## gas-phase reaction MoF6 + Si(NH2)4 → Mo(NHSi(NH2)3)F5 + HF, second reactant: a molecular model of an amino group; surface modeled: silicon nitride
r2SCAN-D4//ωB97X-D3(BJ) results
remark: not checked against measurements; the new group bends back onto the metal, which a surface may not allow
ΔH of reaction at 298 K: 14.0 kJ/mol

## gas-phase abstraction Ni(Me-amd)2 + CH3 → Ni(CH3NC(CH2)NCH3)(Me-amd) + CH4, Me-amd: N,N'-dimethylacetamidinate
r2SCAN-D4//ωB97X-D3(BJ) results
remark: the same calculation in ωB97M-V missed its lab check on transition metals' reaction enthalpies
ΔH of reaction at 298 K: -47.9 kJ/mol